DFT results

We ran ωB97M-V//ωB97X-D3(BJ) on gaseous CoCl2(CO)3 and found that its energy of the quartet relative to the doublet is 11.1 kJ/mol.